According to PBEsol, intermetallic TiRuIrGa [F$\bar{4}$3m] has a density of electronic states g(E) within roughly 0.2 eV on either side of the Fermi level of 0.119 states/eV per atom, a shear modulus (VRH average) of 127.0 GPa, a VRH-averaged elastic modulus E of 326.0 GPa, a C11 of 409.8 GPa, a C12 of 172.2 GPa and a C44 of 132.7 GPa.

According to MS0, intermetallic YMg$_3$ [P6$_3$/mmc] (at the lattice parameters of YAl$_3$) has a density of electronic states g(E) within roughly 0.2 eV on either side of the Fermi level of 0.557 states/eV per atom.

At the HSE12+SOC level, intermetallic WNi$_2$Cu [P4/mmm] shows a density of electronic states g(E) within roughly 0.2 eV on either side of the Fermi level of 0.309 states/eV per atom and a mean carrier speed at the Fermi energy of 6.920 10⁵ m/s.

At the rev-vdW-DF2 level, intermetallic V$_6$MoW$_3$ [Amm2] shows a density of electronic states g(E) within roughly 0.2 eV on either side of the Fermi level of 1.000 states/eV per atom.

According to r2SCAN, Cu3Au-type VPt$_3$ (+2% [111] uniaxial strain, lateral dimensions fixed) has a density of electronic states g(E) within roughly 0.2 eV on either side of the Fermi level of 0.934 states/eV per atom, a spin polarization near E$_F$ of 59.16 %, a largest local spin magnetic moment μ$_{spin}$ of 1.756 Bohr magnetons, a strain energy of 7.731 meV per atom and a uniaxial stress (tension positive) of 8.052 GPa. Experiment gives unstrained VPt3 (phase not stated) an ordered moment of 1 μB (for V, 1.7 K, atomically ordered).

According to TPSS, intermetallic Ir$_2$RhAl$_3$ [Cmmm] (remark: doubtful: the average over energy may be far from the value at the Fermi level itself, and can even change the other way) has a density of electronic states g(E) within roughly 0.2 eV on either side of the Fermi level of 0.320 states/eV per atom.

At the PBEsol level, NiAs-type IrSb shows a density of electronic states g(E) within roughly 0.2 eV on either side of the Fermi level of 0.475 states/eV per atom, a mean carrier speed at the Fermi energy of 7.740 10⁵ m/s, a shear modulus (VRH average) of 65.81 GPa, a VRH-averaged elastic modulus E of 176.1 GPa, a C11 of 246.0 GPa and a C12 of 158.3 GPa.

According to r2SCAN, HfZr3C4 [Cmmm] has a density of electronic states g(E) within roughly 0.2 eV on either side of the Fermi level of 0.127 states/eV per atom.

At the v2-sregTM level, SnGe$_2$C [R3m] (biaxial ε$_∥$ = -1%, (0001) plane) shows a density of electronic states g(E) within roughly 0.2 eV on either side of the Fermi level of 0.064 states/eV per atom.

According to HSE06, intermetallic Ag$_5$Y [P4/mmm] has a density of electronic states g(E) within roughly 0.2 eV on either side of the Fermi level of 0.325 states/eV per atom.

At the optB86b-vdW level, the vanadium tungsten cobalt antimonide VWCo$_2$Sb$_2$ [P$\bar{4}$m2] shows a density of electronic states g(E) within roughly 0.2 eV on either side of the Fermi level of 1.040 states/eV per atom, a spin polarization near E$_F$ of 82.38 % and a largest local spin magnetic moment μ$_{spin}$ of 1.992 Bohr magnetons.

According to WC, intermetallic Zr$_2$RuIn [P4/mmm] (at p = 16 GPa) has a density of electronic states g(E) within roughly 0.2 eV on either side of the Fermi level of 0.766 states/eV per atom and a mean carrier speed at the Fermi energy of 2.782 10⁵ m/s.

At the optB88-vdW level, the palladium tin selenide Pd$_5$SnSe$_2$ [I4/mmm] (biaxial ε$_∥$ = +1.5%, (001) plane) shows a density of electronic states g(E) within roughly 0.2 eV on either side of the Fermi level of 0.480 states/eV per atom.

At the HSE12s+SOC level, V3Mo5 [P4/mmm] (at 8 GPa) (remark: doubtful: the average over energy may be far from the value at the Fermi level itself, and can even change the other way) shows a density of electronic states g(E) within roughly 0.2 eV on either side of the Fermi level of 0.461 states/eV per atom.

According to rev-vdW-DF2, Ti4GeC2P [P-6m2] (on the lattice of Hf4GeC2P) (remark: doubtful: the average over energy may be far from the value at the Fermi level itself, and can even change the other way) has a density of electronic states g(E) within roughly 0.2 eV on either side of the Fermi level of 0.447 states/eV per atom.

According to r2SCAN+SOC, rutile-type osmium dioxide (+5.4% [110]/[001] shear strain) has a density of electronic states g(E) within roughly 0.2 eV on either side of the Fermi level of 0.397 states/eV per atom, a strain energy of 10.82 meV per atom and a τ of 6.012 GPa.

According to HSE06, intermetallic MgSc$_3$Ir$_2$ [P4/mmm] has a density of electronic states g(E) within roughly 0.2 eV on either side of the Fermi level of 0.259 states/eV per atom, a shear modulus (VRH average) of 64.73 GPa, a VRH-averaged elastic modulus E of 156.7 GPa, a C11 of 252.6 GPa, a C12 of 22.33 GPa and a C13 of 39.69 GPa.

According to r2SCAN+rVV10, nickel diselenide (NiSe$_2$) [P$\bar{3}$m1] (biaxial ε$_∥$ = +1.2%, (0001) plane) has a density of electronic states g(E) within roughly 0.2 eV on either side of the Fermi level of 0.445 states/eV per atom, a mean carrier speed at the Fermi energy of 4.912 10⁵ m/s, a strain energy of 3.177 meV per atom and a direction-averaged in-plane stress σ$_{ip}$ (positive for tension) of 2.279 GPa.

At the r2SCAN level, V$_4$GaC$_2$As [P$\bar{6}$m2] shows a density of electronic states g(E) within roughly 0.2 eV on either side of the Fermi level of 0.533 states/eV per atom.

At the HSE06 level, beta1-Cu$_3$Al [Fm$\bar{3}$m] shows a density of electronic states g(E) within roughly 0.2 eV on either side of the Fermi level of 0.220 states/eV per atom and a mean carrier speed at the Fermi energy of 14.56 10⁵ m/s.

According to PBEsol, intermetallic NbRu$_5$Al$_4$ [P4/mmm] has a density of electronic states g(E) within roughly 0.2 eV on either side of the Fermi level of 0.610 states/eV per atom, a shear modulus (VRH average) of 112.9 GPa, a VRH-averaged elastic modulus E of 289.8 GPa, a C11 of 360.1 GPa, a C12 of 151.6 GPa and a C13 of 155.2 GPa.

At the LDA level, the cobalt nickel germanide CoNiGe$_4$ [R$\bar{3}$m] (at p = 5 GPa) shows a density of electronic states g(E) within roughly 0.2 eV on either side of the Fermi level of 0.287 states/eV per atom.

According to HSE06, Sr$_2$ScWS$_3$O$_3$ [Cm] (remark: doubtful: a missing or small moment may come from starting with too little spin, or none) has a density of electronic states g(E) within roughly 0.2 eV on either side of the Fermi level of 0.224 states/eV per atom.

At the HSE12s level, CaAuZn3 [I4mm] shows a density of electronic states g(E) within roughly 0.2 eV on either side of the Fermi level of 0.423 states/eV per atom.

At the r2SCAN level, Si5C [Imm2] (at 4.5 GPa) shows a density of electronic states g(E) within roughly 0.2 eV on either side of the Fermi level of 0.053 states/eV per atom.

According to LDA, La2Ni3P4 [P-4m2] has a density of electronic states g(E) within roughly 0.2 eV on either side of the Fermi level of 0.389 states/eV per atom.

At the r2SCAN level, SnGe3C2 [P3m1] (+1.6% biaxial strain in the (0001) plane, other dimensions held) shows a density of electronic states g(E) within roughly 0.2 eV on either side of the Fermi level of 0.109 states/eV per atom, a strain energy of 6.502 meV per atom and a direction-averaged in-plane stress σ$_{ip}$ (positive for tension) of 3.776 GPa.

At the r2SCAN level, intermetallic MgRh$_2$Al [P4/mmm] shows a density of electronic states g(E) within roughly 0.2 eV on either side of the Fermi level of 0.282 states/eV per atom, a mean carrier speed at the Fermi energy of 7.746 10⁵ m/s, a shear modulus (VRH average) of 100.2 GPa, a VRH-averaged elastic modulus E of 252.2 GPa, a C11 of 313.2 GPa and a C12 of 98.66 GPa.

According to HSE06, intermetallic Pt$_2$CuIn [Fm$\bar{3}$m] has a density of electronic states g(E) within roughly 0.2 eV on either side of the Fermi level of 0.368 states/eV per atom and a mean carrier speed at the Fermi energy of 8.805 10⁵ m/s.

According to HSE06, MgTiNi4 [F-43m] (on the lattice of MgHfNi4) has a density of electronic states g(E) within roughly 0.2 eV on either side of the Fermi level of 0.533 states/eV per atom.

According to PBEsol, intermetallic TiRuCu$_4$ [F$\bar{4}$3m] has a density of electronic states g(E) within roughly 0.2 eV on either side of the Fermi level of 1.051 states/eV per atom, a shear modulus (VRH average) of 54.61 GPa, a VRH-averaged elastic modulus E of 149.8 GPa, a C11 of 312.6 GPa, a C12 of 135.9 GPa and a C44 of 39.16 GPa.

At the LAK level, intermetallic LaMgAuAg [R3m] shows a density of electronic states g(E) within roughly 0.2 eV on either side of the Fermi level of 0.721 states/eV per atom and a mean carrier speed at the Fermi energy of 4.832 10⁵ m/s.